{"compound": "FePb2TaO6", "space_group": "C2/m, no. 12", "method": "DFT-r2SCAN", "mean distance from the Fe site to its 6 nearest neighbours [Å]": 2.031}
{"compound": "SnMoS4", "space_group": "P-6m2, no. 187", "method": "PBE+D3(BJ)", "lowest optical phonon at the zone centre (negative if imaginary) [cm⁻¹]": 34.79}